{"formula": "arsenic trichloride", "sg": "P212121", "xc": "rVV10", "remark": "doubtful: it includes the strain energy of another functional's geometry", "formation energy per atom [eV/atom]": -0.86}
{"formula": "Sr3Sn2O7", "sg": "Cmcm", "xc": "MACE-MPA-0 (machine-learned potential)", "formation energy per atom [eV/atom]": -2.47}
{"formula": "BaSrRu2O6", "sg": "P4/mmm", "xc": "DFT (PBEsol)", "formation energy per atom [eV/atom]": -1.84}
{"formula": "In5P2As2Sb", "sg": "I-4m2", "xc": "r2SCAN+rVV10", "remark": "doubtful: it includes the strain energy of another functional's geometry", "formation energy per atom [eV/atom]": -0.30}
{"formula": "WMo2VTe8", "sg": "Pmm2", "xc": "DFT (LDA)", "formation energy per atom [eV/atom]": -0.26}
{"formula": "MnPtNi2", "sg": "P2/m", "xc": "SevenNet-0 (machine-learned potential)", "formation energy per atom [eV/atom]": -0.13}
{"formula": "Ru5Ni", "sg": "P-6m2", "xc": "DFT (PBE)", "formation energy per atom [eV/atom]": 0.05}
{"formula": "strontium hafnate", "sg": "P4/mbm", "xc": "DFT (r2SCAN)", "formation energy per atom [eV/atom]": -3.74, "experimental value": "SrHfO3 (monoclinic): formation enthalpy = -1827 kJ/mol"}